First-principles data

formula & space group & system & theory & result \\
\hline
ordered Hf0.5Zr0.5O2 & P-4m2 & - & PBE0 & calculated energy band gap 6.72 eV \\
CdMg2AsP & Pmm2 & -3.6% uniaxial deformation along [010] & DFT (PBEsol) & volume per atom 20.0 Å³ per atom \\